First-principles data

| Crystal | Symmetry | Case | Theory | Remark | Impurity solution energy relative to its pure element [eV] |
|---|---|---|---|---|---|
| Ru₇Mo | No. 187 | Mn in dilute solid solution | r2SCAN | it replaces Ru; with a chemical potential of -0.02 eV for the replaced atom | 0.14 |
| AlB2-type TaB₂ | No. 191 | dilute vanadium substitutional on Ta | r2SCAN | with a chemical potential of -1.32 eV for the replaced atom | -1.64 |
| Ni₂Ti₄O | No. 227 | Sr in dilute solid solution | r2SCAN | it replaces Ti; with a chemical potential of -0.5 eV for the replaced atom | 2.96 |
| Ag₄SrSb₂ | No. 166 | Co in dilute solid solution | r2SCAN | it replaces Ag; with a chemical potential of 0.0 eV for the replaced atom | 0.93 |
| Y₅Si₄ | No. 62 | Au in dilute solid solution | r2SCAN | it replaces Si; with a chemical potential of -1.37 eV for the replaced atom | -1.40 |
| In₄SbAs₃ | No. 215 | Cu in dilute solid solution | r2SCAN+rVV10 | it replaces In; with a chemical potential of -0.4 eV for the replaced atom | 1.35 |
| Mo2N | I41/amd | dilute Au solute | r2SCAN | it replaces Mo; with a chemical potential of 0.0 eV for the replaced atom | 1.92 |
| α-WC | - | Mn in dilute solid solution | r2SCAN | it replaces W; with a chemical potential of -0.35 eV for the replaced atom | 1.26 |
| C49 TiSi₂ | - | La in dilute solid solution | r2SCAN | it replaces Ti; with a chemical potential of -1.64 eV for the replaced atom | 1.75 |
| SrMg4Sn2 | P42/mnm | dilute Mn solute | r2SCAN | it replaces Mg; with a chemical potential of 0.0 eV for the replaced atom | 0.43 |
| L10 FePt | P4/mmm | dilute Ba solute | r2SCAN | it replaces Fe; with a chemical potential of -0.43 eV for the replaced atom | 3.27 |
| 1T-HfTe₂ | No. 164 | Mg in dilute solid solution | r2SCAN+rVV10 | it replaces Hf; with a chemical potential of -2.89 eV for the replaced atom | -1.34 |